compound; symmetry; method; theoretical smallest direct gap [eV]
In3Ga4AlP8; #6; r²SCAN+rVV10; 1.590
Ge2Si; #44; HSE06@PBE; 1.627
ordered MoS1.5Se0.5; #156; LDA; 1.340
K2TaNbO6; Fm-3m; PW91; 1.869